First-principles data

PBEsol predicts that the band of the N-N stretch of NH2 bonded to Hf and N (mixed with the wag of NH2 bonded to Hf and N; one mode per cell) at the reacting site after the step O-HfCl3* + N2H4 → O-HfCl2(NHNH2)* + HCl (earlier: HfCl4 binds at O-H and loses Cl as HCl) on hydroxylated α-cristobalite SiO₂(101) (single silanols, 4.9 OH/nm²) (1.6 nm² supercell) (remark: such values missed their lab check in r2SCAN+rVV10; the product may have lower forms) has a harmonic wavenumber of 894 cm-1.
PBEsol at r2SCAN's lattice gives a vacancy of Si next to interstitial H in diamond cubic Si (Fd-3m) (charge 0, Cs symmetry, local vibrational mode: the highest of 3, mainly a stretch of Si-H) a harmonic wavenumber (64-site cell, one k-point) of 1970 cm-1.
RPBE at r2SCAN's lattice gives interstitial carbon in β-Ga₂O₃ (charge +4, Cs symmetry, local vibrational mode: the 2nd highest of 4 found about its light atoms) (remark: its lab check passed, but had no case like this; further local modes may be missing) a harmonic wavenumber of 1270 cm-1.
PBEsol gives the band of the antisymmetric deformation of NH3 bonded to Al (mixed with the scissor of NH2 bonded to Al; 7 modes per cell) on (3 NH₂ + NH₃)/AlN(0001) with one adsorbate atop every surface Al (1.0 nm² supercell) (remark: the slab has an unscreened polarization field) a harmonic wavenumber (intensity-weighted mean) of 1580 cm-1.
PBEsol predicts that the band of the twist of NH2 bonded to two Si (mixed with the Mo-N stretch of N bonded to Mo and Si; one mode per cell) at the reacting site before the step N-MoF5* + N2H4 → N-MoF4(NHNH2)* + HF (earlier: MoF6 binds at N-H and loses F as HF; one surface proton had also moved) on β-Si₃N₄(0001) with NH₂ and NH coverages of 6.0 and 6.0 nm⁻² (1.5 nm² supercell) (remark: such values missed their lab check in r2SCAN+rVV10) has a harmonic wavenumber of 1130 cm-1.
ωB97X-D3(BJ) predicts that gaseous GaF2Cl (name: chlorodifluorogallium) has a harmonic wavenumber (mode 1 of 6 in ascending order) of 146 cm-1, a harmonic wavenumber (mode 2 of 6 in ascending order) of 185 cm-1, a harmonic wavenumber (mode 3 of 6 in ascending order) of 190 cm-1, a harmonic wavenumber (mode 4 of 6 in ascending order) of 457 cm-1, a harmonic wavenumber (mode 5 of 6 in ascending order) of 706 cm-1 and a harmonic wavenumber (mode 6 of 6 in ascending order) of 740 cm-1.
ωB97X-D3(BJ) gives gaseous SCl3 (name: sulfur trichloride) a harmonic wavenumber (mode 1 of 6 in ascending order) of 135 cm-1, a harmonic wavenumber (mode 2 of 6 in ascending order) of 200 cm-1, a harmonic wavenumber (mode 3 of 6 in ascending order) of 204 cm-1, a harmonic wavenumber (mode 4 of 6 in ascending order) of 271 cm-1, a harmonic wavenumber (mode 5 of 6 in ascending order) of 352 cm-1 and a harmonic wavenumber (mode 6 of 6 in ascending order) of 559 cm-1.
r²SCAN gives the oxygen–carbon complex (Oᵢ–C_Al) in sapphire (Al₂O₃) (charge -1, C1 symmetry, local vibrational mode: the 2nd highest of 3, mainly a stretch of O-C) (remark: its lab check passed, but had no case like this) a harmonic wavenumber of 1195 cm-1, a harmonic wavenumber (¹³C in place of ¹²C at the defect's C) of 1170 cm-1, a harmonic wavenumber (¹⁸O in place of ¹⁶O at the defect's O) of 1192 cm-1 and a harmonic wavenumber (¹⁸O in place of ¹⁶O at an O 1.34 Å from the defect's C) of 1174 cm-1.
PBEsol predicts that the band of the symmetric Si-C stretch of CH3 bonded to Si (one mode per cell) at the reacting site after the step SiMe3(NMe2) → SiMe3* + NMe2* on (1̄11)-oriented monoclinic HfO₂ with a bare surface (1.3 nm² supercell) (remark: such values missed their lab check in r2SCAN+rVV10; the product may have lower forms) has a harmonic wavenumber of 612 cm-1.
ωB97X-D3(BJ) gives gaseous NiOCl (name: chlorooxonickel) a harmonic wavenumber (mode 1 of 4 in ascending order) of 114 cm-1, a harmonic wavenumber (mode 2 of 4 in ascending order) of 122 cm-1, a harmonic wavenumber (mode 3 of 4 in ascending order) of 355 cm-1 and a harmonic wavenumber (mode 4 of 4 in ascending order) of 472 cm-1.
r2SCAN+rVV10 gives the band of the skeletal bend at CH bonded to two C (mixed with the skeletal bend at C bonded to two C and N; the 3rd highest in wavenumber of 5 such; one mode per cell) at the reacting site after the step aniline → NHPh* + H* (aniline dissociates at a bond to H) on bare (111)-oriented Cu (0.9 nm² supercell) (remark: such values missed their lab check in r2SCAN+rVV10; the product may have lower forms) a harmonic wavenumber of 700 cm-1.
ωB97X-D3(BJ) gives gaseous TaCl2⁺ (triplet, cation of: tantalum dichloride) a harmonic wavenumber (mode 1 of 3 in ascending order) of 88 cm-1, a harmonic wavenumber (mode 2 of 3 in ascending order) of 468 cm-1 and a harmonic wavenumber (mode 3 of 3 in ascending order) of 471 cm-1.